How well do first-principles methods describe B2 InTe?

Bulk modulus. In the lab it is 90.2 GPa (8-coordinate, high-pressure phase). Calculations give 37.83 GPa with GGA-PBE, 49.07 GPa with LDA, 46.27 GPa with GGA-PBEsol, 34.7 GPa with PET-OMat-S (machine-learned potential), 46 GPa with r2SCAN+rVV10, 43.89 GPa with PBE+D3(BJ), 41.87 GPa with r²SCAN and 37 GPa with PBE+D3.